{"compound": "GeSi3O8", "space_group": "#12", "system": "neutral O vacancy (site 3 of 3), 36-atom cell, chemical potentials of the pure elements", "method": "DFT-PBEsol", "formation energy [eV]": 5.40}
{"compound": "Ru4Cu3Al3(100) surface", "space_group": "#12", "system": "14.5 Å thick film", "method": "DFT-PBEsol", "surface energy [J/m2]": 1.55}